r2SCAN ΔSCF on r2SCAN+rVV10 geometries gives a C atom (bonded to 3 H and N; one of 4 alike) of intact adsorbed W(NtBu)2(NMe2)2 on hydroxylated m-HfO$_2$(-111) with terminal and bridging OH coverages of 2.3 and 2.3 nm⁻² (adsorption density 0.57 nm⁻²) (remark: not checked against measurements; at best metastable, as a reacted form is lower) a C 1s core-level shift relative to C bonded to 3 H and N in gas-phase W(NtBu)2(NMe2)2 of -1.01 eV, an initial-state part of the C 1s shift (relative to C bonded to 3 H and N in gaseous W(NtBu)2(NMe2)2) of 0.12 eV and a final-state (screening) part of the C 1s shift (relative to C bonded to 3 H and N in gaseous W(NtBu)2(NMe2)2) of -1.13 eV.
r2SCAN ΔSCF on r2SCAN+rVV10 geometries gives a C atom (in C2H8NSi; bonded to 3 H and C) of the adsorbed product of the step O-SiH2(NEt2)* → O-SiH2(NHEt)* + CH2=CH2 (earlier: SiH2(NEt2)2 binds at O-H and loses NEt2 as HNEt2) on a-SiO$_2$ (4.1 OH/nm²) (adsorption density 0.69 nm⁻²) (remark: not checked against measurements; one small patch, and a learned potential made the glass; the surface is metastable, as it has a lower form; the product may have lower forms) a C 1s core-level shift (CLS) relative to C bonded to 3 H and C in gas-phase SiH2(NEt2)2 of -0.06 eV, an initial-state part of the C 1s shift (relative to C bonded to 3 H and C in gaseous SiH2(NEt2)2) of 0.46 eV and a final-state (screening) part of the C 1s shift (relative to C bonded to 3 H and C in gaseous SiH2(NEt2)2) of -0.52 eV.